Calculated properties

The (10-10) surface of NaBaP (P-62m) (20.4 Å film) was studied in MACE-MPA-0+D3(BJ) (machine-learned potential), where its surface energy equals 0.81 J/m2.

The (11-20) face of α-GeTe (slab thickness = 12.7 Å) was studied in DFT-r2SCAN (remark: doubtful: it includes the strain energy of another functional's geometry), where its surface energy equals 0.27 J/m2.